Within r2SCAN with HSE06 band edges, a chromium-for-gallium substitution in monoclinic calcium gallate (site 4e at 0.24 0.06 0.37) is found to have an E(0/-1) - E_VBM of 4.67 eV and an E_CBM - E(0/-1) of 0.21 eV.
A nitrogen-for-selenium substitution in InAgTeSe (Cc, no. 9) was studied in DD-RSH-CAM, where its E(0/-1) - E_VBM equals 0.15 eV and its E_CBM - E(0/-1) equals 1.07 eV.
A fluorine-for-iodine substitution in Tc3Se4I (P21/c, no. 14) was studied in HSE06, where its E(0/-1) - E_VBM equals 1.39 eV and its E_CBM - E(0/-1) equals 0.05 eV.
A lithium-for-magnesium substitution in MgNa6S4 (P63mc, no. 186) was studied in HSE06, where its E(+1/-1) - E_VBM equals 0.93 eV and its E_CBM - E(+1/-1) equals 2.63 eV.
Sn vacancy in Nb2NiRuSn2 (I-42d) was studied in r2SCAN with HSE06 band edges (remark: further charges may be stable), where its E(+2/+1) - E_VBM equals 0.27 eV, its E_CBM - E(+2/+1) equals 0.30 eV, its E(+1/0) - E_VBM equals 0.37 eV and its E_CBM - E(+1/0) equals 0.20 eV.
A carbon-for-tin substitution in rutile stannic oxide (P42/mnm, no. 136) was studied in r2SCAN with HSE06 band edges (remark: further charges may be stable), where its E(+1/0) - E_VBM equals 1.28 eV and its E_CBM - E(+1/0) equals 1.56 eV.
Within r2SCAN with HSE06 band edges, a zirconium-for-scandium substitution in ScCuS2 (P3m1, no. 156) is found to have an E(+1/0) - E_VBM of 1.56 eV, an E_CBM - E(+1/0) of 0.33 eV, an E(0/-1) - E_VBM of 1.84 eV and an E_CBM - E(0/-1) of 0.05 eV.
Within r2SCAN+rVV10 with HSE06 band edges, an antimony antisite on the selenium site in ScSbSe3 (R3m, no. 160) (site 3a at 0 0 0.82) is found to have an E(0/-1) - E_VBM of 0.01 eV and an E_CBM - E(0/-1) of 1.23 eV.
Within r2SCAN with HSE06 band edges, a sulfur self-interstitial in ordered Hg0.5Zn0.5S (Pmn21, no. 31) is found to have an E(+2/+1) - E_VBM of 0.37 eV, an E_CBM - E(+2/+1) of 1.12 eV, an E(+1/0) - E_VBM of 0.46 eV and an E_CBM - E(+1/0) of 1.03 eV.
Within HSE06, Si vacancy in Ba2Si5N8 (Pmn21) (site 2a at 0 0.6 0.47) is found to have an E(-3/-4) - E_VBM of 2.73 eV and an E_CBM - E(-3/-4) of 1.40 eV.
C on O's site in CrVO4-type InPO4 (Cmcm) (site 8f at 0 0.25 0.06) was studied in DD-RSH-CAM, where its E(+2/+1) - E_VBM equals 3.04 eV, its E_CBM - E(+2/+1) equals 3.58 eV, its E(-1/-2) - E_VBM equals 5.58 eV and its E_CBM - E(-1/-2) equals 1.04 eV.
Within r2SCAN with HSE06 band edges, an oxygen-for-chlorine substitution in Sr2CN2Cl2 (C2/m, no. 12) is found to have an E(+1/0) - E_VBM of 0.40 eV, an E_CBM - E(+1/0) of 5.06 eV, an E(0/-1) - E_VBM of 1.27 eV and an E_CBM - E(0/-1) of 4.20 eV.